HSE06 gives AlSn3C3N (Pm) a lowest optical phonon frequency at Γ (imaginary shown as negative) of 104.3 cm^-1.

r²SCAN predicts that CdHg2Zn2Se5 (R3m, #160) (biaxially strained by +3.6% in the (0001) plane) has a lowest optical phonon frequency at Γ (imaginary shown as negative) of 18.45 cm^-1.

LDA predicts that In3AlAs4 (Pmm2, #25) has a lowest optical phonon frequency at Γ (imaginary shown as negative) of 48.70 cm^-1.

HSE06 predicts that CsRbThSrS4 (P2/m) has a lowest optical phonon frequency at Γ (imaginary shown as negative) of 48.22 cm^-1.